First-principles data

Calculations on rhombohedral WLi3O3F3 (R3) with r2SCAN yield an orientationally averaged effective hole mass (harmonic average) of 3.425 mₑ.
With r2SCAN, we obtain for tetragonal Mo5Nb4 (I4/mmm) a mean atomic volume of 16.6 Å^3/atom.
With PET-OMat-S (machine-learned potential), we obtain for Mg2Cd2Hg4Te7Se (I4mm) (remark: doubtful: the cell and its end members may not have kept one structure) an enthalpy of mixing ΔH_mix from the P4mm end members MgCdHg2Te4 and MgCdHg2Se4 of 12.78 meV/atom.
Calculations on triclinic ordered Au2C3Se1.5S1.5 (P1) with HSE06 yield a calculated band gap of 0.55 eV.
Calculations on monoclinic SnZrCa2N4 (P2/m) with r2SCAN yield an a of 5.753 Å, a cell length b of 3.295 Å and a cell length c of 5.936 Å.
With PBEsol+DMFT, we obtain for a Zn substitutional on Mg in cubic Fe4TiMg (F-43m) (1 in 4) a max. long-lived d moment (PM state) of 1.215 μ_B and a maximum instantaneous local moment of a d shell of 2.108 μ_B.
With r2SCAN, we obtain for the (100) surface of RbCuFCl2 (I4/mcm) (3.6 Å film) a work function of 6.05 eV.
With HSE06, we obtain for cubic UCs2Br6 (Fm-3m) (remark: doubtful: it includes the strain energy of another functional's geometry) an E_f of -1.86 eV atom⁻¹.
Calculations on the (100) surface of Rb2NiCl5 (I4mm) (14.1 Å film) with r2SCAN+rVV10 yield a conduction band minimum below the vacuum level of 6.03 eV.
With HSEsol, we obtain for a (10-10) slab of hexagonal AlYMg (P63/mmc) (8.7 Å film) (remark: doubtful: it includes the strain energy of another functional's geometry) a surface energy σ of 1.60 J/m^2.
With r2SCAN, we obtain for a Cu substitutional on Sn in orthorhombic ordered Pb3SnS3.5Se0.5 (Pmmm) (1 in 4) (remark: doubtful: the cell's symmetry or starting geometry may have kept it from a lower structure) an energy of substitution of 1.31 eV.
With HSE06, we obtain for a (100) slab of tetragonal Zn2Co5Mn (I4/mmm) (4.0 Å film) a calculated band gap of 0.00 eV.
With r2SCAN+D4, we obtain for a Si substitutional on In (site 5 of 5) in trigonal ordered In0.625Ga0.375Se (P3m1) (1 in 15) (remark: doubtful) a net μ_spin per cell of 0.250 μ_B and a maximum spin magnetic moment on a single atom of 0.040 μ_B.
Calculations on HfNb2TiO8 (Cmm2) with r2SCAN+D3(BJ) yield a density of states N(E) averaged over approximately EF ± 0.4 eV of 0.351 states/eV per atom, a degree of spin polarisation around EF of 79.12 % and a maximum spin magnetic moment on a single atom of 0.652 μ_B.
Calculations on the (101) surface of CuAl5 (P4/mmm) (13.6 Å film) with PBEsol (remark: doubtful) yield a density of states N(E) averaged over approximately EF ± 0.2 eV of 0.340 states/eV per atom.
With MACE-MPA-0 (machine-learned potential), we obtain for tetragonal GaIr2Ca2Si (P4mm) a mean atomic volume of 20.5 Å^3/atom.